First-principles data

Pnma YCuS2(100) on P-4m2 InGaSb2(001) [zincblende (100)] was studied in r²SCAN+rVV10, where its work of separation equals 0.45 J/m^2, its shortest nearest-neighbor distance across the interface equals 2.33 Å and its dipole-induced potential shift at the interface equals 0.05 eV.